We ran a collision-limit estimate on ωB97M(2)//PBE0-D3(BJ) on the gas-phase reaction YPhCl2 → YCl2 + Ph (remark: not checked against measurements) and found that its upper-bound log10 k(p→∞) at 200 °C, with k in s⁻¹ is -18.3, its upper-bound log10 k(p→∞) at 300 °C, with k in s⁻¹ is -11.9 and its upper-bound log10 k(p→∞) at 400 °C, with k in s⁻¹ is -7.3.
We ran RPBE//rev-vdW-DF2 on the reaction Zn(C2H5)2F* + MoF4* → Mo(C2H5)F4* + Zn(C2H5)F* on Mo(110) (remark: a bond is so stretched that an adsorbate may be little more than its pieces; the barrier may be far too high, as the path may not begin at the reactant's lowest pose; only an estimate, as no saddle converged) and found that its ΔE‡ from the separately adsorbed reactants is 1.49 eV.
When dissociation of adsorbed Ir(C2H4)(acac) into adsorbed Ir(C2H4) and adsorbed acetylacetonate on the (211) surface of Ir (acac: acetylacetonate) is calculated with optB88-vdW//rev-vdW-DF2 (remark: this method puts whole depositions too far uphill), the ΔrE for separately adsorbed species is -0.55 eV.
When half-Heusler NiZnSb (crystal structure from r2SCAN) is calculated with r2SCAN + Boltzmann transport with a constant mean free path (remark: this method missed its lab check), the Hall carrier concentration nH at 295 K (from the magnitude of the mean RH) is 3.31 ×10²² cm⁻³ and the μH(295 K) per nm of mean free path is 1.91 cm²/Vs.
We ran rev-vdW-DF2 on an ordered monolayer of the carboxylic acid C9H18O2 (R-COOH → RCOO* + H*, R = octyl, H* on a surface anion) on bare anatase TiO2(101) (2.58 molecules per nm², 1 per cell) (remark: not checked against measurements) and found that its ΔE_rxn per molecule (vs uncoated surface + gas, negative if favourable) is -1.83 eV and its area-normalised energy of reaction between the uncoated substrate and the vapour (negative when exothermic) is -4.7 eV/nm².
When the gas-phase dissociation HfI(NMe2)3⁻ → Hf(NMe2)3⁻ + I is calculated with ωB97M-V//ωB97X-D3(BJ) (remark: not checked against measurements; the ion is at best metastable; a dipole-bound anion wouldn't show in this basis), the E_diss at 0 K is 3.92 eV.
When the uncharged aqueous species [Ti(C3H6NO3)(OH)3(H2O)] (distorted octahedral, singlet, ligand bound by 1 amine N and 1 carboxyl O, protonated at alcohol O; ligand, in any protonation state: L-serinate) is calculated with B3LYP-D4/C-PCM with no outer waters, the titanium–carboxyl oxygen bond length is 2.023 Å, the Ti–N_amine bond distance is 2.256 Å, the min. bond length (Ti-OH) is 1.842 Å, the maximum Ti–OH bond distance is 1.853 Å and the titanium–water bond length is 2.251 Å.
When the gas-phase reaction Ru(C6H6)(chd) → Ru(chd) + C6H6 (chd: 1,3-cyclohexadiene) is calculated with r2SCAN-D4//PBE0-D3(BJ) (remark: not checked against measurements), the ΔHr(T = 298 K) is 307.2 kJ/mol.